Al(N(CH3)2)(EtCp) adsorbed on Al-terminated Ni2Al3(10-11); rev-vdW-DF2; shortest bond from adsorbate Al to surface Al: 2.64 Å; shortest bond from adsorbate C to surface Al: 2.08 Å; shortest bond from adsorbate N to surface Al: 2.01 Å; longest C-C bond length within the adsorbate: 1.56 Å; Al-C bond length within the adsorbate: 1.99 Å; Al-N bond length within the adsorbate: 1.99 Å
Al(CH3)2Cl/F-covered γ-TiAl(110) (Al-terminated, 17.5 F/nm²), 1.37 nm² cell; rev-vdW-DF2 (remark: the surface itself rearranges; the layer has a lower arrangement that the search missed; may include a further rebuilding of the surface); shortest bond from adsorbate Al to surface Al: 3.07 Å; shortest bond from adsorbate Cl to surface Al: 2.43 Å; Al-C bond length within the adsorbate: 1.95 Å; Al-Cl bond length within the adsorbate: 2.33 Å
Al(C2H5)3 adsorbed on the Al-terminated NiAl(100) surface; rev-vdW-DF2 (remark: some starts fell apart, so it may be short-lived); shortest bond from adsorbate Al to surface Al: 2.52 Å; shortest bond from adsorbate C to surface Al: 2.20 Å; shortest bond from adsorbate H to surface Al: 2.02 Å; longest Al-C bond length within the adsorbate: 2.24 Å; C-C bond length within the adsorbate: 1.54 Å
Al(CH3)3 adsorbed on Al-terminated RuAl(100) precovered with 2.5 Me-amd per nm², 1.61 nm² cell, Me-amd: N,N'-dimethylacetamidinate; rev-vdW-DF2; shortest bond from adsorbate Al to surface Al: 2.60 Å; shortest bond from adsorbate Al to surface Ru: 2.63 Å; shortest bond from adsorbate C to surface Al: 2.30 Å; longest Al-C bond length within the adsorbate: 2.13 Å
Al(C2H5)3 on Al-terminated Al3Ti(110) with 2.9 preadsorbed N(CH3)2 per nm², 1.4 nm² cell; rev-vdW-DF2 (remark: it may split as it lands); shortest bond from adsorbate Al to surface Al: 3.13 Å; longest Al-C bond length within the adsorbate: 2.03 Å; C-C bond length within the adsorbate: 1.54 Å